DFT results

crystal  symmetry  method  log moment slope with log volume  hydrostatic bulk modulus [GPa]
Ce₂WN₄  I4/mmm  DFT-r2SCAN  2.26  206
CoRhZnGe  F-43m  DFT-r2SCAN  1.70  183
La₄Co₂Ag₅  P2/m  DFT-r2SCAN  2.61  50.9
Sc₃Ni₈Rh  R3m  DFT-r2SCAN  2.03  166
Cu3MoS4  P-43m  DFT-r2SCAN  0.21  40.7
ZrMn₄Ge₆  Fmm2  DFT-r2SCAN  2.35  97.8
Ag₂FeO₄  Fddd  r2SCAN+U  0.09  76.3
ScCoRhSn  F-43m  DFT-r2SCAN  0.96  147
Mn3Co  P-1  DFT-r2SCAN  0.75  104
NiRh₆Ga  C2/m  DFT-r2SCAN  2.60  247
Sr₂LaCoMnO₇  Cm  r2SCAN+U  0.90  150
Gd₃Ni₆Si₂  Im-3m  DFT-r2SCAN  0.07  121
CrRh₄ZnGa₂  P4/mmm  DFT-r2SCAN  0.95  208
V₃CrGa₂N₂  P3m1  DFT-r2SCAN  3.04  160
Gd₂Ir₃Al₉  Cmcm  DFT-r2SCAN  0.08  137
YCoP  I41md  DFT-r2SCAN  6.11  126